DFT results

Formula; Symmetry; Case; Method; Remark; Result
TiV2Si6; C222; (001) surface plane, 6.4 Å film; LDA; -; "near-Fermi-level density of states (DOS, window half-width ≈ 0.2 eV) 0.840 states/eV per atom; near-EF spin polarization -3.88 %; max. atomic spin moment ms 0.756 μB"
tetragonal Heusler Rh2CoSb; -; (100) surface plane, 7.9 Å film; SCAN+rVV10; -; "near-Fermi-level density of states (DOS, window half-width ≈ 0.2 eV) 0.591 states/eV per atom; near-EF spin polarization -6.53 %; max. atomic spin moment ms 2.071 μB"
Sc4Ag2ZnGa; R-3m; (11-20) surface plane, 4.7 Å film; SOGGA; -; near-Fermi-level density of states (DOS, window half-width ≈ 0.2 eV) 1.317 states/eV per atom
TiNbCAs; P-3m1; (11-20) surface plane, 6.5 Å film; optB88-vdW; -; near-Fermi-level density of states (DOS, window half-width ≈ 0.2 eV) 0.451 states/eV per atom
Ti3FeIr2; P4/mmm; (101) surface plane, 11.2 Å film; TASK; -; near-Fermi-level density of states (DOS, window half-width ≈ 0.2 eV) 0.523 states/eV per atom
Ag4Cu; I4/m; -; HSE06; -; near-Fermi-level density of states (DOS, window half-width ≈ 0.2 eV) 0.229 states/eV per atom
Y3Se2; R-3m; (11-20) surface plane, 7.8 Å film; r2SCAN; -; near-Fermi-level density of states (DOS, window half-width ≈ 0.2 eV) 0.850 states/eV per atom
NbAu2; Cmcm; (001) surface plane, 7.2 Å film; PBEsol; -; near-Fermi-level density of states (DOS, window half-width ≈ 0.2 eV) 0.679 states/eV per atom
Au2GaSb; I-42d; (110) surface, 9.6 Å film; LDA; -; near-Fermi-level density of states (DOS, window half-width ≈ 0.2 eV) 0.433 states/eV per atom
Zr3N2; R3m; (11-20) surface plane, 8.0 Å film; r2SCAN; -; near-Fermi-level density of states (DOS, window half-width ≈ 0.2 eV) 0.661 states/eV per atom
WRuGe2; Fm-3m; (110) surface plane, 4.3 Å film; HSE06; doubtful; near-Fermi-level density of states (DOS, window half-width ≈ 0.2 eV) 0.428 states/eV per atom
Ta4NiP; P4/mcc; (101) surface plane, 5.7 Å film; HSEsol; -; near-Fermi-level density of states (DOS, window half-width ≈ 0.2 eV) 0.682 states/eV per atom
ordered In0.5Ga0.5Bi; -; (110) thin film, about 13 Å thick (on the ordered crystal's own axes), with Sb for the outermost Bi; WC; doubtful; near-Fermi-level density of states (DOS, window half-width ≈ 0.2 eV) 0.415 states/eV per atom
Fe3Pt2Ni; C2/m; (100) surface plane, 6.4 Å film; HSE06; -; "near-Fermi-level density of states (DOS, window half-width ≈ 0.2 eV) 0.332 states/eV per atom; near-EF spin polarization -33.31 %; max. atomic spin moment ms 3.505 μB"
Ir3Pt; R-3m; (11-20) surface plane, 8.2 Å film; HSE06; -; near-Fermi-level density of states (DOS, window half-width ≈ 0.2 eV) 0.856 states/eV per atom
BaCaSb; P4/nmm; -; r2SCAN+D3(BJ)+SOC; -; near-Fermi-level density of states (DOS, window half-width ≈ 0.2 eV) 1.491 states/eV per atom
Pd7SnP2; Fmmm; (110) surface plane, 5.9 Å film; r2SCAN; -; near-Fermi-level density of states (DOS, window half-width ≈ 0.2 eV) 0.444 states/eV per atom
La2IrPd; P4/mmm; (110) surface plane, 10.1 Å film; r2SCAN+SOC; -; near-Fermi-level density of states (DOS, window half-width ≈ 0.2 eV) 0.603 states/eV per atom
Y3NiGa3Si2; P-62m; (10-10) surface, 17.6 Å film; MS-B86bl; -; near-Fermi-level density of states (DOS, window half-width ≈ 0.2 eV) 0.423 states/eV per atom
ScRhAs; P-62m; -; PBEsol; -; "near-Fermi-level density of states (DOS, window half-width ≈ 0.2 eV) 0.753 states/eV per atom; G_Hill 68.94 GPa; VRH Young's modulus 181.2 GPa; elastic stiffness constant C11 254.0 GPa; elastic stiffness constant C12 98.72 GPa; elastic stiffness constant C13 133.0 GPa"
CaAuZn3; I4mm; (100) surface plane, 8.1 Å film; HSE03; -; near-Fermi-level density of states (DOS, window half-width ≈ 0.2 eV) 0.389 states/eV per atom
ZrPdAg; P63/mmc; -; r2SCAN+SOC; -; near-Fermi-level density of states (DOS, window half-width ≈ 0.2 eV) 0.666 states/eV per atom
MoIr5; C2/m; (110) surface plane, 10.4 Å film; HSE06; -; near-Fermi-level density of states (DOS, window half-width ≈ 0.2 eV) 0.722 states/eV per atom
Nb2Ti3C5; C2/m; -; LDA; -; near-Fermi-level density of states (DOS, window half-width ≈ 0.2 eV) 0.296 states/eV per atom